Calculated properties

When intermetallic Ni$_{6}$Zn$_{5}$In (Immm) is calculated with r2SCAN, the lightness in the CIE L*a*b* color space is 79, the redness (a*) is 2, the CIE 1976 b* coordinate is 17 and the CIELAB chroma C* is 17.